With DFT (PBEsol), we obtain for Ti5Ir3 (P4/mmm) a density of states within about 0.4 eV of the Fermi level of 0.770 states/eV per atom.

With DFT (PBEsol), we obtain for La4Te2SeS5 (P1) a formation energy of -1.74 eV/atom.

With DFT (PBEsol), we obtain for UCuPO(100) (P4/nmm) (5.6 Å film) a mean distance to the nearest neighbour of 2.228 Å, a distance between the film's outermost nuclei of 4.309 Å and a shortest distance between two atoms of 2.126 Å.

With r2SCAN meta-GGA, we obtain for Ba4SbTe2Cl(100) (I4/mmm) (10.3 Å film) an ionization potential of 3.24 eV.

Calculations on Ba4CaTa3O12 (Im-3m) with r2SCAN meta-GGA yield a lattice constant a of 8.318 Å.

Calculations on CsKAgSb(110) (Ama2) (5.1 Å film) with HSE06 hybrid DFT yield a computed smallest direct gap of 0.628 eV.

With WC, we obtain for ordered Cd0.5Zn0.5S(100) (Pna2_1) (10.2 Å film) (remark: doubtful: it includes the strain energy of another functional's geometry) a surface energy of 0.49 J/m2.

With TM, we obtain for KAgReBrCl5 (P1) a largest spin moment on one atom of 2.320 μB.

With DFT (PBEsol), we obtain for Cs2KInF4 (Cm) a computed band gap of 3.04 eV.

With HSE06 hybrid DFT, we obtain for BaTiS4(001) (C2/c) (8.3 Å film) a surface energy of 0.27 J/m2.

With r2SCAN meta-GGA, we obtain for ordered Pb4Se2.5S0.5 (C2/m) a density of states within about 0.4 eV of the Fermi level of 0.360 states/eV per atom and an energy of mixing from Pb4S3 and Pb4Se3 in the R-3m structure of 0.119 meV/atom.

With rVV10, we obtain for copper metasilicate (Pmma) (remark: not the ground state) a largest spin moment on one atom of 0.665 μB.